First-principles data

DD-r2SCANH with spin-orbit coupling gives AsSeS (space group C2) a calculated energy band gap of 2.29 eV.
HSE06+D3 predicts that MoAs$_{2}$S (space group P$\bar{1}$) has a calculated energy band gap of 0.00 eV.
HSE predicts that In$_{3}$TiSe$_{3}$S$_{2}$ (space group P$\bar{3}$) has a calculated energy band gap of 0.53 eV.
HSE predicts that Mg$_{8}$Hg$_{3}$NbTe$_{12}$ (space group P1) has a calculated energy band gap of 0.82 eV.
HSE06+D3 gives cubic cesium antimonide a calculated energy band gap of 1.58 eV. In experiments on it, the band gap is 1.6 eV (DO3).
HSE gives VGe2 (space group P6222) a calculated energy band gap of 0.00 eV.
r²SCAN predicts that zirconium monosilicide (space group Cmcm) (spin-unpolarized) has a calculated energy band gap of 0.00 eV. Experimentally, ZrSi (phase not stated) has a band gap of 0 eV (metallic, no gap).
HSE gives La$_{7}$PmBi$_{7}$IO$_{32}$ (space group P2) (remark: 4f levels left out) a calculated energy band gap of 1.46 eV.
HSE predicts that InSb$_{3}$S$_{6}$ (space group Cmc2$_{1}$) has a calculated energy band gap of 2.01 eV.
DD-r2SCANH with spin-orbit coupling predicts that cadmium indium telluride (space group I$\bar{4}$2m) has a calculated energy band gap of 1.28 eV. Experimentally, CdIn2Te4 (I-4) has a band gap of 1.15 eV (293 K, indirect, unpolarized, optical absorption).
r2SCAN+rVV10 predicts that Cd$_{9}$Te$_{7}$Se$_{2}$ (space group P$\bar{4}$m2) has a calculated energy band gap of 0.82 eV.
HSE predicts that Hf2Co2SnTe (space group P-4m2) has a calculated energy band gap of 1.34 eV.